## MoWSe3Te (space group P-3m1), arsenic substitutional on selenium (As_Se) (site 1 of 3), 1 in every 24 substituted
r2SCAN+D3(BJ) results
calculated widest gap near the Fermi level: 0.301 eV
calculated gap between filled and empty levels: 0.000 eV

## SnHgNa2Se4 (space group I-4), silver substitutional on mercury (Ag_Hg), 1 in every 4 substituted
DD-r2SCANH results
remark: doubtful
calculated widest gap near the Fermi level: 1.194 eV

## gallium(III) sulfide (Ga2S3), cobalt substitutional on gallium (Co_Ga) (6-fold site) in a sheet, 1 in every 16 substituted
HISS results
calculated widest gap near the Fermi level: 3.216 eV
calculated gap between filled and empty levels: 3.216 eV

## ordered ZnS0.625Se0.375 (space group R3m), neutral vacancy on the zinc sublattice (V_Zn) (site 4 of 8), calculated in a cell of 48 atoms
HSE results
remark: doubtful: the run may have ended in a false, metastable or unconverged electronic or spin state
calculated widest gap near the Fermi level: 2.354 eV
calculated gap between filled and empty levels: 0.000 eV

## PtRb2C4N4 (space group C2/c)
WC results
calculated widest gap near the Fermi level: 2.558 eV
calculated gap between filled and empty levels: 2.558 eV

## AlGaIn2P4 (space group P3m1), neutral aluminum-on-indium antisite (Al_In) (site 1 of 2), calculated in a cell of 32 atoms
LDA results
calculated widest gap near the Fermi level: 0.801 eV
calculated gap between filled and empty levels: 0.801 eV
expt.: undoped Al0.25Ga0.25In0.5P (alloy, F-43m): band gap 2.25 eV (disordered alloy, at direct-indirect crossover composition)

## Zn4SeTe3 (space group P-43m)
HSE results
calculated widest gap near the Fermi level: 2.025 eV
calculated gap between filled and empty levels: 2.025 eV

## La2Hf3O9 (space group I23)
GW (G0W0@r2SCAN) results
calculated widest gap near the Fermi level: 4.285 eV
calculated gap between filled and empty levels: 4.285 eV

## Ruddlesden–Popper Sr3Ti2O7 (space group I4/mmm), Mo substituting for Sr (12-fold site), 1 in 12
HSE results
calculated widest gap near the Fermi level: 2.135 eV
calculated gap between filled and empty levels: 1.070 eV
net spin moment of the cell: 4 μB
largest spin moment on one atom: 2.781 μB
expt.: undoped Sr3Ti2O7 (layered perovskite, I4/mmm): band gap 3.2 eV

## Pt3HfS3Se5 (space group Cm)
rev-vdW-DF2 results
calculated widest gap near the Fermi level: 0.236 eV
calculated gap between filled and empty levels: 0.236 eV

## Ga7InP2As6 (space group Cmm2), neutral indium-on-gallium antisite (In_Ga) (site 1 of 5), calculated in a cell of 32 atoms
AM05 results
calculated widest gap near the Fermi level: 0.578 eV
calculated gap between filled and empty levels: 0.578 eV

## 1T-PtS2 (space group P-3m1), Co substituting for Pt, 16.7% Co
HSE results
calculated widest gap near the Fermi level: 0.551 eV
calculated gap between filled and empty levels: 0.000 eV
expt.: undoped PtS2 (P-3m1): band gap 0.95 eV (layer-type structure)